Within PBEsol on HSE06 geometries, an O vacancy (charge 0; 2.5 Å into the amorphous SiO2 from the interface; nearest its centre are Si at 1.3 Å, Si at 1.5 Å and O at 2.1 Å) in a stack of SiO$_2$/Si(110) (remark: atoms' shifts narrowly missed their lab check; one small model of the interface) is found to have an initial-state Si 2p binding energy shift due to the defect, for a single atom 3.5 Å from the defect centre of 0.05 eV, an initial-state O 1s binding energy shift due to the defect, for a single atom 3.6 Å from the defect centre of -0.04 eV, an initial-state Si 2p binding energy shift due to the defect, for a single atom 3.7 Å from the defect centre of 0.08 eV and an initial-state Si 2p binding energy shift due to the defect, for a single atom 4.0 Å from the defect centre of 0.02 eV.